First-principles data

monoclinic RbBiMnSe3 (space group P2_1/m)
functional: r2SCAN+rVV10
electron density-of-states effective mass: 0.84 m₀
electron effective density of states (Nc) at 300 K: 1.9e+19 per cm³
ΔE to next CB (same spin): 0.09 eV
hole mass: 2.6 m₀
valence-band density-of-states effective mass: 2.9 m₀
effective valence band density of states (300 K): 1.3e+20 per cm³

Sr2GdTaO6 (space group C2/m)
functional: r²SCAN
electron density-of-states effective mass: 0.61 m₀
electron effective density of states (Nc) at 300 K: 1.2e+19 per cm³
ΔE to next CB (same spin): 0.25 eV
spin splitting between the conduction band edges: 0.22 eV
hole mass: 1.9 m₀
valence-band density-of-states effective mass: 2.0 m₀

trigonal CsK3Na2As2 (space group P3m1)
functional: r2SCAN+rVV10
electron density-of-states effective mass: 0.16 m₀
electron effective density of states (Nc) at 300 K: 1.7e+18 per cm³
energy separation between the two lowest conduction bands: 1.97 eV
hole mass: 3.6 m₀
valence-band density-of-states effective mass: 5.8 m₀
effective valence band density of states (300 K): 3.5e+20 per cm³

C10H20I2Si2 (space group P-1)
functional: r2SCAN+rVV10
electron density-of-states effective mass: 7.8 m₀
electron effective density of states (Nc) at 300 K: 5.5e+20 per cm³
energy separation between the two lowest conduction bands: 0.05 eV
hole mass: 2.8 m₀
valence-band density-of-states effective mass: 3.7 m₀
effective valence band density of states (300 K): 1.8e+20 per cm³

Li3Ni(CO3)(PO4) (space group P21/m)
functional: r2SCAN+U
electron density-of-states effective mass: 24 m₀
electron effective density of states (Nc) at 300 K: 3e+21 per cm³
ΔE to next CB (same spin): 0.00 eV
hole mass: 17 m₀
valence-band density-of-states effective mass: 12 m₀
effective valence band density of states (300 K): 9.9e+20 per cm³

C26H34N8NiO6S2 (space group P-1)
functional: r2SCAN+rVV10
electron density-of-states effective mass: 12 m₀
electron effective density of states (Nc) at 300 K: 1.1e+21 per cm³
ΔE to next CB (same spin): 0.03 eV
spin splitting between the conduction band edges: 0.01 eV
valence-band density-of-states effective mass: 8.8 m₀
effective valence band density of states (300 K): 6.5e+20 per cm³

Li5US5 (space group C2/m)
functional: r²SCAN
electron density-of-states effective mass: 7.3 m₀
electron effective density of states (Nc) at 300 K: 4.9e+20 per cm³
ΔE to next CB (same spin): 0.00 eV
valence-band density-of-states effective mass: 29 m₀
effective valence band density of states (300 K): 4e+21 per cm³
separation of the two highest valence bands in the VBM spin channel: 0.40 eV

orthorhombic Cs2NaLiSe2 (space group Ibam)
functional: r2SCAN+rVV10
electron density-of-states effective mass: 0.94 m₀
electron effective density of states (Nc) at 300 K: 2.3e+19 per cm³
energy separation between the two lowest conduction bands: 0.10 eV
hole mass: 1.7 m₀
valence-band density-of-states effective mass: 2.6 m₀
effective valence band density of states (300 K): 1.1e+20 per cm³

tetragonal Rb5AuPoO2 (space group P4/mmm)
functional: r2SCAN+rVV10
electron density-of-states effective mass: 1.5 m₀
electron effective density of states (Nc) at 300 K: 4.8e+19 per cm³
energy separation between the two lowest conduction bands: 2.04 eV
hole mass: 3.1 m₀
valence-band density-of-states effective mass: 6.5 m₀
effective valence band density of states (300 K): 4.1e+20 per cm³

monoclinic Na2BaPuBr8 (space group P2/m)
functional: r2SCAN+rVV10
electron density-of-states effective mass: 9.1 m₀
electron effective density of states (Nc) at 300 K: 6.9e+20 per cm³
ΔE to next CB (same spin): 0.19 eV
spin splitting between the conduction band edges: 1.16 eV
hole mass: 1.5 m₀
valence-band density-of-states effective mass: 3.4 m₀

rhombohedral Li2AgNp3S8 (space group R3m)
functional: r²SCAN
electron density-of-states effective mass: 4.2 m₀
electron effective density of states (Nc) at 300 K: 2.2e+20 per cm³
ΔE to next CB (same spin): 0.15 eV
spin splitting between the conduction band edges: 1.10 eV
hole mass: 2.8 m₀
valence-band density-of-states effective mass: 2.3 m₀

Tl2AcNpSe4 (space group P2/m)
functional: r2SCAN+rVV10
electron density-of-states effective mass: 2.7 m₀
electron effective density of states (Nc) at 300 K: 1.1e+20 per cm³
ΔE to next CB (same spin): 0.03 eV
hole mass: 0.78 m₀
valence-band density-of-states effective mass: 1.9 m₀
effective valence band density of states (300 K): 6.5e+19 per cm³